crystal; space group; system; theory; remark; result
Si; Fd-3m; Ir on Si's site at the 90° Shockley partial, Burgers vector 1/6⟨112⟩, line along ⟨110⟩, glide plane (111), core structure: glide set, with the double-period reconstruction, one defect per 15.4 Å of line; HSE06 on r2SCAN geometries; the same calculation in r2SCAN missed its lab check; "dislocation binding energy with the Fermi level at the middle of the band gap, positive if attractive, defect charge +1 in the bulk and -1 at the dislocation core 0.91 eV; binding energy to the dislocation in charge state +1 (positive = attractive) 0.16 eV; binding energy to the dislocation in charge state 0 (positive = attractive) 0.62 eV; binding energy to the dislocation in charge state -1 (positive = attractive) 1.29 eV"
gallium arsenide; F-43m, #216; iron on the gallium sublattice at the Ga-core Lomer dislocation, Burgers vector 1/2⟨110⟩, line along ⟨110⟩, glide plane (001), core structure: 5/7 ring, one defect per 16.0 Å of line; r²SCAN; "this method missed its lab check in Si; may be much too strong, as the cell's other dislocations add to the shear; includes the potential of a charged line, which depends on the cell; the crystal between the cell's cores is strongly sheared"; "defect–dislocation binding energy at EF = EV + 0.24 eV, positive for attraction 0.24 eV; defect–dislocation binding energy at EF = EV + 0.37 eV, positive for attraction 0.19 eV"
silicon carbide; P6_3mc, #186; W_Si at the Si core of the basal-plane 30° Shockley partial dislocation, 4H polytype, Burgers vector 1/3⟨1-100⟩, line along ⟨11-20⟩, glide plane (0001), core structure: glide set, with its core atoms paired along the line, one defect per 12.3 Å of line; HSE06 on r2SCAN geometries; the same calculation in r2SCAN missed its lab check in Si; "defect–dislocation binding energy at EF = EV + 0.72 eV, positive for attraction 0.60 eV; defect–dislocation binding energy at EF = EV + 2.96 eV, positive for attraction 0.81 eV"